Simulation summary

compound	symmetry	case	method	remark	result	experiment
YSbSe(001)	I4/mmm	-	r²SCAN+rVV10	-	γ_surf 0.8 J m-2	-
ScCuZnP₂	P3m1	-	r²SCAN+rVV10	-	mean atomic volume 16 Å³ per atom	-
YMgGeCl	P3m1	-	r²SCAN	-	mean atomic volume 26 Å³ per atom	-
KLiO	P4/nmm	-	HSE06+D3	-	calculated E_g (direct) 5.69 eV; ρ_calc 2.88 g/cc; energy above the convex hull of competing phases -5 meV/atom	-
Ca₃Y₈N₉H₂(010)	C2/m	-	r²SCAN+rVV10	-	γ_surf 1.1 J m-2	-
+2.8%-strained Si(111) terminated with H, OH and SH in a 1:1:1 ratio	-	-	VASP (HSE06)	-	ionization potential 5.10 eV; E_vac − E_CBM 4.13 eV	-
Si: the Si(001) surface with 1 B, 1 P and 3 H added, and 1 Si removed, structure 751abe	-	-	our DFT code (PBEsol)	-	ΔE vs. initial structure -0.98 eV	-
beta-NaFeO2-type LISe	-	-	r²SCAN	-	ρ_calc 4.39 g/cc; energy above the convex hull of competing phases -72 meV/atom; cohesion energy 3.31 eV/atom	density 4.47 g/cm³ (orthorhombic)
YbC₆	P6₃/mmc	-	r²SCAN+rVV10	-	total magnetic moment per atom 0.0 μ_B/atom	-
caesium niobate (CsNbO₃)	P-1	-	r²SCAN+rVV10	-	calculated E_g (direct) 4.11 eV	-
Er₂MgNi₂	P4/mbm	-	r²SCAN	-	ρ_calc 8.19 g/cc; energy above the convex hull of competing phases 13 meV/atom; DOS at E_F 0.71 per eV per atom	-
InPS₄(001)	C2/m	-	r²SCAN+rVV10	-	γ_surf 0.1 J m-2	-
Rh₃Sn on Rh(111) at a strain of −1%, a temperature of 180 °C and a pressure of 100 Pa	-	-	VASP (RPBE)	-	lowest exchange energy E_ex with the second layer 0.82 eV; E_act for O + H 1.15 eV; base-10 logarithm of the cleaning time in seconds 0.42	-
0.072% Mg-doped Cu with 200 nm grains and Σ5(310) GBs	-	-	VASP (PBEsol) with Borisov's relation	-	intragranular solute concentration 0.016 at%; segregation energy E_seg -0.882 eV; log10 hours to failure 2.74	-
AlGa₃As₂Sb₂/Ga₃InAs₄ heterostructure with a cation-first interface and +0.5% strain in Ga₃InAs₄	-	-	VASP (LAK)	positive if it keeps its carrier in the second material	valence band edge offset -0.370 eV; CB offset 0.0622 eV	-
BaPd2Si	Pmmn	-	r²SCAN, harmonic	-	lowest Γ-point optical phonon frequency (r2SCAN, negative if imaginary) 49 cm⁻¹; frequency of the top phonon branch at Γ at the r2SCAN level, ignoring LO-TO splitting 300 cm⁻¹; lowest cell-doubling phonon frequency (r2SCAN, negative if imaginary) 7 cm⁻¹; phonon ω_min (r2SCAN, negative if imaginary, else 0) 0 cm⁻¹; phonon cutoff frequency from r2SCAN 309 cm⁻¹; average phonon frequency (r2SCAN) 145 cm⁻¹	-
Na₂PbHg₃Cl₁₂	C2/m	-	HSE06+D3	-	calculated band gap E_g 2.6 eV	-
bismuth uranate (Bi₂UO₆)	P-3m1	element: O, temperature: 1200, vacancies: 2	PET-OMat corrected by r²SCAN, by classical dynamics	the mean slope of a curved Arrhenius plot	O diffusion activation energy E_a (2% of O sites vacant, MD with a DFT-corrected MLIP) 0.27 eV	-
Al₂₂Ga₈In₆N₃₆ doped with carbon	-	-	VASP (PBE+U)	-	defect level position above E_v 1.254 eV; log₁₀ C_p -11.1 cm³/s; deep-level transient spectroscopy (DLTS) peak temperature 699 K; electron radiative capture coefficient 0.241 10⁻¹³ cm³/s	-
Hg displaced from its lattice site in AlSb at −2.5% strain	-	-	GGA-PBEsol	-	relaxation volume of the pair -21.5 Å^3	-
BeAl₂Te₄	I-42m	-	HSE06+D3	-	calculated band gap E_g 2.2 eV	-
PaSi(001)	Cmcm	-	r²SCAN	-	γ_surf 1.5 J m-2	-
Na-doped (10^19.83 cm⁻³) SnSe alloyed with 30% SnS and grown at 300 °C with an anion share of 1	-	-	VASP (PBEsol with hybrid band edges)	-	base-10 logarithm of the hole concentration per cm³ 19.83; log₁₀(compensating charge density/cm⁻³) 14.74; log10 of the solid solubility limit in atoms/cm³ 19.51; supersaturation of the dopant 0.0884 eV	-
LaCuS₂	P2₁/c	-	r²SCAN+rVV10	-	formation enthalpy -1.7 eV/atom	-